{"compound": "ZrV2S4Te2", "space_group": "P-3m1", "method": "MACE-MPA-0 (machine-learned potential)", "remark": "doubtful: it includes the strain energy of another functional's geometry", "ΔHf [eV/atom]": -0.89}
{"compound": "Zn3N2", "space_group": "R-3c", "method": "PET-MAD-S 1.6 (machine-learned potential)", "ΔHf [eV/atom]": 0.00, "experimental value": "Zn3N2 (cubic, Ia-3): formation enthalpy -22.6 kJ/mol (298 K)"}